Simulation summary

CaSnS2 (P4/mmm), +1.5% biaxial strain in the (001) plane by r2SCAN+rVV10 → strain energy E_s 5.017 meV/atom, average in-plane stress (σ_xx + σ_yy)/2 (tensile > 0) 2.187 GPa
HfSn3S3Se5 (#156), +1.5% uniaxial strain along [11-20] by rVV10 → strain energy E_s 1.609 meV/atom, σ_uniaxial (tensile > 0) 1.329 GPa